DFT results

When BaCoOSe in Cmcm is calculated with PBEsol, the unit-cell edge length a is 4.040 angstrom, the lattice parameter b is 12.80 angstrom, the c lattice constant is 6.098 angstrom, the volumetric mass density is 6.134 g/cm^3 and the average nearest-neighbour interatomic distance is 2.267 angstrom.

When orthorhombic MoSeTe in Pmn21 is calculated with PET-MAD-S 1.6 (machine-learned potential) (remark: without LO-TO splitting), the top zone-centre optical mode is 260 cm⁻¹.

We ran r²SCAN+D3(BJ) on monoclinic Ga2In4P3As3 in Cm (shear strain of +5.4% between the [001] and [010] directions) and found that its calculated lowest direct bandgap is 0.536 eV.

When cubic Cd16Pt7MnPr6 in Fm-3m is calculated with PBE, the E_f is -0.4 eV atom⁻¹.

When NbTi3C4 in R-3m (+1% biaxial strain in the (0001) plane) is calculated with GFN1-xTB (tight binding), the average volume per atom is 9 Å^3/atom.

We ran PBE+D3(BJ) on Cu2WS4 in P-42m (+1.5% biaxial strain in the (001) plane) and found that its lowest optical-branch frequency at the BZ center (negative for an imaginary mode) is 91.71 cm⁻¹ and its direction-averaged optical dielectric constant is 6.310.

We ran LDA on monoclinic Nb2AlLaO8 in C2 and found that its volumetric mass density is 5.363 g/cm^3, its average nearest-neighbour interatomic distance is 1.906 angstrom, its unit-cell edge length a is 6.660 angstrom, its lattice parameter b is 11.27 angstrom, its c lattice constant is 4.898 angstrom and its β (conventional cell) is 126.1 deg.

When full-Heusler Ga2IrLi is calculated with SevenNet-0 (machine-learned potential), the E_f is -0.5 eV atom⁻¹.